Relaxed structures from a DFT study of one triplet O2 molecule in amorphous ZrO2

They can include metastable forms, forms that only their symmetry keeps from distorting, and reference structures, such as a clean host or a free molecule. Many lattices were held, and may come from another functional. Learned potentials proposed many of the starting structures, and made any amorphous part.

A cell of the film with one added O2 (74 O and 36 Zr atoms, net moment 2 μB), relaxed in r2SCAN+rVV10:
110
Lattice="11.2034 0.2248 0.1488 0.2225 10.8164 -0.2101 0.1479 -0.2102 11.0925" pbc="T T T"
Zr 3.061 7.99 0.097
O 1.201 3.79 0.219
O 2.613 1.544 0.385
Zr 0.27 2.05 0.495
Zr 3.28 3.707 0.53
O 5.26 4.521 0.457
O 9.248 0.93 0.716
Zr 0.676 5.738 0.688
O 6.859 7.384 0.692
O 6.806 9.997 0.726
Zr 8.41 3.231 0.897
O 9.709 5.449 0.871
O 10.793 9.898 1.421
O 2.643 5.371 1.555
O 1.594 7.645 1.614
O 4.38 7.49 1.695
Zr 5.821 5.88 1.763
O 9.127 7.834 1.9
O 10.073 2.844 2.039
O 7.548 4.66 2.1
Zr 3.217 0.95 2.32
Zr 7.327 8.835 2.35
O 0.848 0.997 2.366
O 3.735 2.982 2.414
Zr 9.683 0.764 2.721
O 7.77 1.846 2.689
O 3.051 9.881 2.68
O 0.992 3.536 2.774
O 11.191 6.236 2.812
Zr 11.072 8.462 2.8
Zr 9.015 5.93 2.886
O 5.101 0.442 3.186
Zr 2.852 6.797 3.161
O 7.113 6.849 3.22
O 8.421 10.255 3.387
O 4.726 5.52 3.455
O 10.941 10.151 3.924
O 0.887 3.19 3.954
O 6.175 8.889 4.101
Zr 4.335 9.786 4.223
Zr 6.752 1.257 4.252
O 2.795 1.493 4.29
O 1.268 7.719 4.303
O 2.223 5.259 4.423
O 9.797 7.713 4.391
Zr 0.878 0.601 4.487
Zr 3.689 3.713 4.513
O 9.714 4.917 4.521
O 10.169 1.724 4.582
O 3.897 7.805 4.647
O 5.477 2.84 4.793
Zr 0.246 5.864 4.885
Zr 5.75 6.86 4.908
O 2.485 10.096 5.338
O 7.818 2.692 5.431
Zr 9.261 9.523 5.429
O 7.223 5.661 5.635
Zr 9.7 3.291 5.802
O 7.483 0.077 6.044
O 4.798 0.24 5.96
O 4.681 5.138 5.954
O 0.206 4.222 6.201
O 0.952 1.521 6.293
O 3.208 2.932 6.422
Zr 6.434 3.915 6.384
Zr 1.435 8.642 6.518
O 10.903 10.225 6.47
O 0.406 6.828 6.614
O 8.531 8.227 6.691
Zr 2.954 0.897 6.823
O 5.754 7.432 6.904
O 8.464 4.422 7.319
Zr 7.862 6.574 7.497
Zr 6.092 0.32 7.58
Zr 1.564 3.526 7.566
O 2.78 7.705 7.635
O 10.135 2.539 7.773
O 1.979 10.304 7.768
O 6.361 2.272 7.899
O 2.538 5.226 7.864
Zr 4.282 6.308 7.857
Zr 11.092 0.798 8.245
O 5.979 4.951 8.224
O 4.173 0.369 8.44
O 0.304 8.49 8.466
O 1.829 1.825 8.622
Zr 0.853 6.518 8.671
O 9.6 6.264 8.823
Zr 9.622 4.13 9.039
O 0.366 4.501 9.017
O 6.794 10.049 9.008
O 9.459 0.049 9.232
O 7.316 7.215 9.293
Zr 6.066 3.495 9.684
O 4.134 3.147 9.767
O 4.662 7.104 9.783
Zr 2.688 -0.061 9.864
O 0.519 0.348 10.17
O 7.974 4.452 10.284
O 2.167 6.26 10.295
Zr 6.135 8.506 10.29
Zr 10.963 9.485 10.429
O 10.087 2.825 10.541
O 8.983 8.868 10.54
O 1.915 9.116 10.483
Zr 7.946 0.066 10.602
O 4.357 9.562 10.642
Zr 8.916 6.838 10.741
O 7.133 1.967 10.754
O 11.028 7.262 10.786

A cell of the film with one added O2 (74 O and 36 Zr atoms, net moment 2 μB), relaxed in r2SCAN+rVV10:
110
Lattice="11.2034 0.2248 0.1488 0.2225 10.8164 -0.2101 0.1479 -0.2102 11.0925" pbc="T T T"
Zr 3.014 8.024 0.106
O 1.138 3.787 0.265
O 2.544 1.541 0.379
Zr 0.23 2.033 0.502
O 5.194 4.519 0.479
Zr 3.219 3.702 0.568
O 9.204 0.966 0.72
Zr 0.631 5.749 0.701
O 6.806 7.4 0.693
O 6.768 10.012 0.716
Zr 8.372 3.249 0.898
O 9.653 5.462 0.871
O 10.747 9.925 1.409
O 2.567 5.36 1.602
O 1.532 7.655 1.603
O 4.332 7.465 1.673
Zr 5.776 5.89 1.763
O 9.062 7.861 1.892
O 10.051 2.851 2.053
O 7.501 4.671 2.106
Zr 3.163 0.888 2.293
O 0.841 0.991 2.378
O 3.621 2.946 2.448
Zr 7.253 8.858 2.356
O 3.075 9.774 2.576
Zr 9.614 0.784 2.732
O 7.727 1.867 2.698
O 11.114 6.279 2.801
Zr 11.002 8.481 2.784
Zr 8.953 5.955 2.887
O 0.737 3.641 3.012
O 5.087 0.425 3.148
Zr 2.802 6.846 3.156
O 7.057 6.869 3.225
O 8.354 10.272 3.386
O 4.681 5.533 3.458
O 10.857 10.169 3.916
O 1.192 3.032 3.991
O 6.109 8.904 4.113
Zr 6.681 1.264 4.249
Zr 4.26 9.815 4.21
O 2.828 1.223 4.312
O 1.193 7.751 4.296
O 2.176 5.321 4.42
O 9.723 7.734 4.384
Zr 0.818 0.575 4.495
Zr 3.647 3.783 4.502
O 9.649 4.939 4.519
O 10.149 1.778 4.565
O 3.846 7.817 4.653
O 5.419 2.857 4.785
Zr 0.193 5.882 4.864
Zr 5.698 6.886 4.915
O 7.759 2.695 5.439
Zr 9.197 9.526 5.428
O 2.423 10.032 5.35
O 7.165 5.67 5.646
Zr 9.636 3.314 5.798
O 7.442 0.089 6.045
O 4.777 0.244 5.955
O 4.626 5.152 5.953
O 0.202 4.186 6.1
O 0.917 1.49 6.289
O 3.129 2.927 6.35
Zr 6.377 3.92 6.387
Zr 1.359 8.63 6.525
O 10.852 10.23 6.457
O 0.352 6.794 6.618
O 8.475 8.234 6.7
Zr 2.912 0.883 6.788
O 5.698 7.441 6.915
O 8.413 4.426 7.327
Zr 1.502 3.52 7.537
Zr 7.81 6.581 7.505
Zr 6.051 0.328 7.577
O 2.687 7.674 7.67
O 10.137 2.579 7.767
O 1.929 10.299 7.761
O 6.308 2.281 7.905
O 2.517 5.19 7.874
Zr 4.232 6.313 7.869
Zr 11.055 0.809 8.232
O 5.909 4.947 8.237
O 4.126 0.364 8.418
O 1.799 1.828 8.598
O 11.439 8.708 8.6
Zr 0.847 6.524 8.682
O 9.532 6.265 8.836
O 0.32 4.515 8.985
O 6.751 10.064 9.012
Zr 9.57 4.144 9.051
O 9.414 0.071 9.224
O 7.259 7.227 9.298
Zr 6.004 3.489 9.7
Zr 2.644 -0.043 9.842
O 4.085 3.109 9.807
O 4.604 7.139 9.781
O 0.472 0.359 10.152
O 7.915 4.452 10.296
O 2.141 6.254 10.317
Zr 6.085 8.526 10.288
Zr 10.92 9.49 10.412
O 10.051 2.845 10.548
O 8.943 8.883 10.53
O 1.868 9.124 10.453
Zr 7.906 0.08 10.601
Zr 8.866 6.855 10.745
O 4.31 9.595 10.652
O 7.09 1.978 10.766
O 10.989 7.268 10.782
